We ran PET-MAD-S 1.6 (machine-learned potential) on Hf2Ti2CN3(11-20) in No. 166 (4.7 Å slab) and found that its surface energy is 3.4 J/m2.

We ran MACE-MPA-0 (machine-learned potential) on the (100) face of hafnium zirconate (HfZrO4) in No. 59 (7.2 Å slab) and found that its surface energy is 0.9 J/m2.

We ran PET-OMat-S (machine-learned potential) on the (110) face of manganese cobalt germanide MnCo2Ge in No. 225 (4.0 Å slab) and found that its surface energy is 1.9 J/m2.

We ran PW91 on Zr2NC(11-20) in No. 166 (4.9 Å slab) and found that its surface energy is 3.2 J/m2.

When the (100) face of TiAg intermetallic in No. 129 (8.5 Å slab) is calculated with DFT-PBE (remark: doubtful: it includes the strain energy of another functional's geometry), the surface energy is 1.6 J/m2.

When the (110) surface of BaHg in Pm-3m (14.4 Å film) is calculated with DFT-PBEsol, the surface energy is 0.5 J/m2.

We ran DFT-PBE on the (11-20) face of titanium nickel silicide TiNiSi4 in No. 166 (7.3 Å slab) (remark: doubtful: it includes the strain energy of another functional's geometry) and found that its surface energy is 1.5 J/m2.

When the (11-20) surface of Ga3Al2P3As2 in R3m (7.8 Å film) is calculated with DFT-PBE (remark: doubtful: it includes the strain energy of another functional's geometry), the surface energy is 0.7 J/m2.

We ran EAM (force field) on 4H-elemental silver(0001) in No. 194 (7.0 Å slab) and found that its surface energy is 0.9 J/m2. As measured, Ag (Fm-3m) has a mean surface energy of 1.14 J/m² (crystal-vapor).

When the (100) surface of rutile TiO2 in P42/mnm (13.9 Å film) is calculated with DFT-r2SCAN (remark: doubtful: it includes the strain energy of another functional's geometry), the surface energy is 0.9 J/m2. Experiment gives TiO2 (rutile, P42/mnm) a mean surface energy of 2.2 J/m² (surface enthalpy).

We ran DFT-PBEsol on the (001) surface of monoclinic ZrO2 in P21/c (10.4 Å film) and found that its surface energy is 1.5 J/m2. Measurements on ZrO2 (monoclinic, P21/c) find a mean surface energy of 2.9 J/m² (surface enthalpy, hydrated surface, averaged over facets, calorimetry on nanoparticles).

We ran optB86b-vdW on Ni2GeSi(010) in No. 26 (5.6 Å slab) (remark: doubtful: it includes the strain energy of another functional's geometry) and found that its surface energy is 2.2 J/m2.

When the (100) surface of BaNiS2 in P4/nmm (4.4 Å film) is calculated with DFT-PBE, the surface energy is 0.6 J/m2.

When the (11-20) face of lithium tantalum niobium oxide Li2TaNbO6 in No. 148 (7.8 Å slab) is calculated with WC (remark: doubtful: it includes the strain energy of another functional's geometry), the surface energy is 1.4 J/m2.

When Fe2GeSi(100) in No. 4 (4.6 Å slab) is calculated with DFT (LDA) (remark: doubtful: it includes the strain energy of another functional's geometry), the surface energy is 1.9 J/m2.

We ran DFT-PBEsol on the (010) surface of TiPtSi2 in P21/m (3.7 Å film) and found that its surface energy is 1.9 J/m2.

We ran DFT-PBE on the (100) face of cadmium metastannate (CdSnO3) in No. 12 (17.4 Å slab) and found that its surface energy is 0.7 J/m2.

We ran DFT-PBE on the (010) face of CoFe intermetallic in No. 65 (4.0 Å slab) and found that its surface energy is 2.2 J/m2.

We ran SevenNet-l3i5 (machine-learned potential) on InAl2N2As(11-20) in No. 156 (7.0 Å slab) and found that its surface energy is 0.5 J/m2.

We ran DFT-PBE on NbSiC2(11-20) in No. 156 (9.7 Å slab) and found that its surface energy is 1.7 J/m2.

We ran PET-MAD-S 1.6 (machine-learned potential) on the (100) face of yttrium nickel silicide YNi2Si2 in No. 139 (3.9 Å slab) and found that its surface energy is 1.8 J/m2.

When TiGeO4(010) in No. 65 (12.9 Å slab) is calculated with DFT-r2SCAN (remark: doubtful: it includes the strain energy of another functional's geometry), the surface energy is 1.1 J/m2.

We ran LAK on the (010) surface of α-SnS in Pnma (8.0 Å film) (remark: doubtful: it includes the strain energy of another functional's geometry) and found that its surface energy is 0.4 J/m2.

We ran PET-MAD-S 1.6 (machine-learned potential) on Hg2ZnSeTe2(100) in No. 44 (6.6 Å slab) and found that its surface energy is 0.3 J/m2.

We ran DFT-r2SCAN on the (010) face of NiCu4Al5 intermetallic in No. 8 (4.1 Å slab) and found that its surface energy is 1.5 J/m2.

We ran DFT-PBEsol on the (001) surface of Ru2Al3 in I4/mmm (7.1 Å film) and found that its surface energy is 1.5 J/m2.

When the (110) face of YHg intermetallic in No. 221 (10.4 Å slab) is calculated with DFT-PBEsol, the surface energy is 1.0 J/m2.

When rock-salt lead(II) selenide(110) in No. 225 (8.6 Å slab) is calculated with DFT-r2SCAN, the surface energy is 0.3 J/m2.

We ran PET-MAD-S 1.6 (machine-learned potential) on the (110) face of gallium(III) phosphide (GaP) (9.7 Å slab) and found that its surface energy is 0.9 J/m2. Experiment gives it a surface energy of 1.5 J/m² (single crystal, (110) face, indentation bend fracture).

We ran DFT (LDA) on the (10-10) surface of Sc2Pb in P63/mmc (4.4 Å film) (remark: doubtful: it includes the strain energy of another functional's geometry) and found that its surface energy is 1.4 J/m2.

We ran EAM (force field) on the (100) surface of Ni2Cu5 in C2/m (4.0 Å film) and found that its surface energy is 2.6 J/m2.

We ran MACE-MPA-0 (machine-learned potential) on BAlAsSb(11-20) in No. 160 (3.8 Å slab) and found that its surface energy is 0.5 J/m2.